## Sr2FeTaO6 (No. 123), +1% (001) biaxial strain
v2-sregTM results
net magnetization: 0.43 μB/atom

## MnFeCo2Ni4 (No. 25)
optPBE-vdW results
net magnetization: 1.41 μB/atom

## Fe4PtPdNi2 (No. 65), at 10 GPa
r2SCAN results
net magnetization: 1.74 μB/atom

## diiron boride (No. 140), +2.4% (001) biaxial strain
PBEsol+SOC results
net magnetization: 1.16 μB/atom
experiment: unstrained Fe2B (I4/mcm): saturation moment per atom = 1.27 μB (0 K, absolute saturation)